Computed values

Re diffusion along the coincidence interface of Rh(111) with Al-terminated α-Al2O3(0001) (3:1 supercell match, relative rotation 30°, with the strain (-2.2% and -2.2%) applied to Al2O3) was studied in PBEsol (remark: the same calculation in r2SCAN missed its lab check; an idealized interface; the cell's two interfaces act on each other across the thin layer), where its E(substitutional Re) − E(most stable Re state there) equals 0.00 eV and its E(Re_Rh + V_Rh pair) − E(most stable Re state there) equals 0.76 eV. A Ga atom (with a share of the trapped electrons; neighbours O at 1.85, 1.90 and 1.92 Å; nearest metal Ga at 2.44 Å; 1.75 Å from the defect) at an O vacancy (charge 0; the missing O was bonded to 1 In and 2 Ga; nearest metals Ga at 1.6 Å, Ga at 1.8 Å, In at 2.5 Å, Ga at 3.0 Å and Zn at 3.2 Å) in amorphous In-Ga-Zn oxide (In:Ga:Zn = 1:3:2) was studied in HSE06 ΔSCF on r2SCAN geometries (remark: not checked against measurements; a learned potential made the glass), where its ΔBE(Ga 2p) relative to the Ga mean in the defect-free film equals -0.51 eV. Within r2SCAN on HSE06 geometries, S on the N site adjacent to a vacancy on the Ga sublattice in GaN (charge -1, spin 1/2, about C1 symmetry, nucleus: Ga with 4 N at 1.92 to 1.95 Å, 1.94 Å from the atom with the most spin) is found to have a ⁶⁹Ga quadrupole coupling constant of 11.5 MHz and a Voronoi spin population of the atom of -0.004 electrons. the aqueous conversion of [Pb(HPO4)(H2O)4] (roughly square pyramidal, singlet, ligand bound by 1 phosphoryl O, protonated at phosphoryl O) to [Pb(HPO4)(H2O)2] (trigonal pyramidal, singlet, ligand bound by 1 phosphoryl O, protonated at phosphoryl O) (balanced by liquid water; ligand, in any protonation state: phosphate) was studied in PBE0-D3(BJ)/SMD//B3LYP-D4 with no outer waters (remark: not checked against measurements), where its standard Gibbs free energy change at 25 °C equals -20.5 kJ/mol. a 4-atom In cluster on bare β-Si3N4(0001) (lowest-energy structure found, unreacted with the surface) was studied in PBEsol (remark: the same calculation in r2SCAN+rVV10 missed its lab check; the surface is metastable, as it has a lower form), where its energy gain per atom on clustering of isolated adatoms (positive if clustering is favorable) equals 0.29 eV, its single-atom removal energy, referenced to an isolated adatom on the surface equals 0.70 eV, its average energy per atom needed to remove all atoms of the cluster from the surface to vacuum as free atoms equals 3.25 eV and its fragmentation energy, N → 2 + 2 atoms, both fragments adsorbed equals -0.56 eV. Within LAK on r2SCAN geometries, a Zn atom (bonded to 4 O; 3.60 Å from the defect) at interstitial H (charge -1; as H on metal; nearest metals Zn at 1.7 Å, In at 1.9 Å, Zn at 2.2 Å, Zn at 3.3 Å and In at 3.5 Å) in amorphous multicomponent oxide with In, Ga and Zn cations in a mole ratio of 5:1:6 (remark: such values missed their lab check; a learned potential made the glass; usually not the lowest form at this charge) is found to have a zinc-67 quadrupolar coupling C_Q of 26.6 MHz. the reaction of InF3 with SiHCl3 to form In(SiCl3)F2 and HF in the gas phase was studied in transition-state theory with Eckart tunneling on ωB97M-V//ωB97X-D3(BJ) (remark: not checked against measurements), where its log10 of the bimolecular rate constant in cm³/(molecule·s) at 100 °C (high-pressure limit) equals -26.5, its log10 of the bimolecular rate constant in cm³/(molecule·s) at 200 °C (high-pressure limit) equals -23.9, its log10 of the bimolecular rate constant in cm³/(molecule·s) at 300 °C (high-pressure limit) equals -22.2 and its log10 of the bimolecular rate constant in cm³/(molecule·s) at 400 °C (high-pressure limit) equals -21.0. Within optB88-vdW//rev-vdW-DF2, adsorbed SiCH3 → adsorbed CH3 + adsorbed Si on η2-CuAl(001) with Al/Cu termination, lattice axes labelled so that b < c < a (remark: the same calculation in rev-vdW-DF2 missed its lab check) is found to have an Ea from the adsorbed reactant of 0.87 eV. the gas-phase protolysis YCp3 + HI → YCp2I + CpH was studied in transition-state theory with Eckart tunneling on ωB97M-V//ωB97X-D3(BJ) (remark: this method missed its lab check on rates), where its log10 of the bimolecular rate constant in cm³/(molecule·s) at 100 °C (high-pressure limit) equals -14.3, its log10 of the bimolecular rate constant in cm³/(molecule·s) at 200 °C (high-pressure limit) equals -14.1, its log10 of the bimolecular rate constant in cm³/(molecule·s) at 300 °C (high-pressure limit) equals -13.9 and its log10 of the bimolecular rate constant in cm³/(molecule·s) at 400 °C (high-pressure limit) equals -13.8. The band of the bend of GeH bonded to three Ge (4 modes per cell) beside the reacting site before the step BH3(g) → BH2* + H* (at two bonded surface atoms (bare Ge and bare Ge)) on (110)-oriented germanium with hydrogen surface termination outside the reaction site (cell area 1.4 nm²) was studied in rev-vdW-DF2 (remark: not checked against measurements), where its IR intensity per cell with the field normal to the surface equals 2.6 km/mol. Within r2SCAN+rVV10 on rev-vdW-DF2 geometries, an ordered monolayer of the thiol C12H26S (R-SH → RS* + ½ H2, R = dodecyl) on bare Cu(110) (4.46 molecules per nm², 2 per cell) (remark: not checked against measurements) is found to have a work function of the bare surface of 4.55 eV. Within r2SCAN on r2SCAN+rVV10 geometries, the reaction Si-O + NH3 → Si-NH2 + H-O of one molecule with one Si-O bond in La2Si2O7 in the amorphous state (one scissile bond (1.62 Å, chosen for a low TS), attacked Si center bound to 4 O, leaving-group O to 1 Si and 2 La at 85° and 125° to the scissile bond) (remark: barely checked against measurements; a learned potential made the glass; other bonds change too; probably about 0.2 eV too low, to judge by coupled cluster on molecules; the search is unsure in glasses with a metal; the highest of 3 saddles; a higher saddle may lie on the way) is found to have a transition-state energy relative to the gas-phase molecule and pristine glass of 0.72 eV.